Calculated properties

1. NbAsP (C2/m, monoclinic), neutral point defect As_Nb, 36-site supercell, all Δμ = 0 relative to the elemental phases: PET-OMAD-S (machine-learned potential) ΔEf 3.5 eV
2. delta-Ni2Al3 (P-3m1, trigonal), (10-10) surface, 3.5 Å thick film: DFT (PBE) mean nearest-neighbour distance 2.398 Å, film thickness (nucleus to nucleus) 2.264 Å, closest atom–atom distance 2.395 Å
3. PbAl2S4 (Cccm, orthorhombic), neutral point defect H_i, cell size N_atoms = 28: r2SCAN meta-GGA total magnetization of the cell 1 μ_B, max. atomic spin moment ms 0.163 μ_B
4. Ge3N4 (P31c), neutral Ge vacancy (site 1 of 2), 28-atom cell: HSE06 hybrid DFT theoretical maximum gap around the Fermi energy 0.698 eV, theoretical gap between the highest occupied and lowest unoccupied levels 0.000 eV, total magnetization of the cell 4 μ_B, max. atomic spin moment ms 0.784 μ_B